crystal, space group, system, functional, remark, result
gaseous AsH, -, name: arsenic monohydride, B2GP-PLYP-D3(BJ)//ωB97X-D3(BJ), -, adiabatic ionisation potential (AIP) 9.49 eV
α-cristobalite SiO2(101) with 4.9 single silanols per nm², -, "C atom (in C2H6In; bonded to 3 H and In; one of 2 alike) of the adsorbed product of the step O-H* + InMe3 → O-InMe2* + CH4, coverage 0.61 per nm²", HSE06 ΔSCF on r2SCAN+rVV10 geometries, not checked against measurements; the product may have lower forms, ΔBE(C 1s) vs. C bonded to 3 H and In in InMe3(g) -0.02 eV
Si(110) surface with its remaining dangling bonds terminated by H, -, "reaction SiHCl3(g) → SiCl3* + H* (dissociative adsorption) at two top atoms that surface each other across a trough (bare Si and bare Si), periodic surface cell, 1.25 nm²", r2SCAN+rVV10, -, bond distance of the new Si-Si bond in the product state 2.36 Å; formed H-Si bond length in the final state (FS) 1.49 Å
cyclo[C(CH2CH3)(SiCl2)CHCHCHCH]* -> cyclo[C(CH2CH3)(SiCl)CHCHCHCH]* + Cl* on Si-terminated NiSi2(111), -, -, r2SCAN+rVV10//rev-vdW-DF2, the same calculation in rev-vdW-DF2 missed its lab check, barrier height from the adsorbed reactant to the transition state 0.88 eV
pristine (111) face of Cu2O, -, "ordered monolayer of the phosphonic acid C11H23O3P (R-PO(OH)2 → RPO3H* + H*, R = undec-10-enyl, H* on a surface anion), molecules packed at 3.23 per nm², 1 to a cell", rev-vdW-DF2, this kind of calculation missed its lab check; a non-stoichiometric surface may be more stable; includes a rearrangement of the surface, "monolayer height, measured from the uncoated surface's highest atom to the molecules' highest atom with H omitted 11.5 Å"
InGaZnO4, P2/m, "Ga on Zn's site next to a vacancy of In, Ga and Zn ordered in rows, charge -1, spin 1/2, on the In site with 6 O at a mean 2.19 Å, about Cs symmetry, nucleus: In with 6 O at 2.11 to 2.29 Å, 3.97 Å from the atom with the most spin, mean of 2 alike", PBEsol on HSE06 geometries, the isotropic part lacks core polarization, isotropic part of the ¹¹⁵In hyperfine interaction -13.8 MHz; anisotropic ¹¹⁵In hyperfine interaction constant b (A∥ = a + 2b) 0.17 MHz
amorphous indium-zinc oxide (2:1 In:Zn), -, "In atom (bonded to 6 O; 2.94 Å from the defect) at interstitial H (charge +1; as a hydroxyl; nearest metals Zn at 2.4 Å, Zn at 2.5 Å, In at 2.6 Å, In at 2.7 Å and In at 2.9 Å)", r²SCAN, "such values missed their lab check, which had only other elements; a learned potential made the glass", ¹¹⁵In C_Q -283 MHz; electric field gradient asymmetry parameter 0.46
"aqueous SiH(SiH3)2-GeH3 + HF reaction (Si–Ge cleavage, SiGe cluster model)", -, "3 added explicit waters, c(etchant) = 1 mol/L, along the associative path", r2SCAN-D4/SMD//B3LYP-D4, this method missed its lab check; the change with temperature is unreliable; ωB97M-V's barriers for Ge and SiGe are far above those from measured etch rates, lg(k/s⁻¹) per bond from Eyring theory at 80 °C and c(etchant) = 1 mol/L -4.1
the reaction C2H5* → CH3CH* + H* on Mo/N-terminated β-Mo2N(001), -, -, harmonic transition-state theory on optB88-vdW//rev-vdW-DF2, the same calculation in rev-vdW-DF2 missed its lab check on barriers, "log10(k1/s⁻¹), forward step, T = 200 °C 6.9; log10(k1/s⁻¹), forward step, T = 300 °C 7.9; log10(k1/s⁻¹), forward step, T = 400 °C 8.7; common logarithm of the rate constant of the back reaction in s⁻¹ per site, at 300 °C and unit coverages 6.3"
POF3 adsorbed on the Mo(110) surface, -, -, rev-vdW-DF2, -, shortest O–Mo bond length between adsorbate and surface 2.09 Å; shortest P–Mo bond length between adsorbate and surface 2.40 Å; shortest F–Mo bond length between adsorbate and surface 2.26 Å; length of the O–P bond in the adsorbed state 1.68 Å; maximum P-F bond length within the adsorbate 1.83 Å
the gas-phase reaction SiH3(NiPr2) + NH3 → SiH3(NH2) + HNiPr2, -, -, transition-state theory on r2SCAN-D4//PBE0-D3(BJ), not checked against measurements; the barrier from the reactants' complex may be much higher, log10 of the pseudo-first-order rate constant in s⁻¹ at 100 Pa of co-reactant and 200 °C -10.3; log10 of the pseudo-first-order rate constant in s⁻¹ at 100 Pa of co-reactant and 300 °C -8.2; log10 of the pseudo-first-order rate constant in s⁻¹ at 100 Pa of co-reactant and 400 °C -6.7
a free-standing (-101) film of 8 cation layers cut from monoclinic (P21/c) HfO2, -, with 5 H2O taken up on each face per 35 Å² cell, LDA on r2SCAN+rVV10 geometries, not checked against measurements, energy measured from the monoclinic (P21/c) bulk and a reservoir of free H2O at 0 K -431.8 meV per cation